First-principles data

At the r2SCAN meta-GGA level, In solute atom at the Σ9 (221) symmetric tilt grain boundary about the [1-10] axis in body-centred cubic Mo (substituting for Mo 2.7 Å from the boundary plane, one solute atom per 0.89 nm²) (remark: this method missed its lab check) shows a segregation energy ΔE_seg from a bulk Mo substitutional site (negative if bound) of -0.18 eV.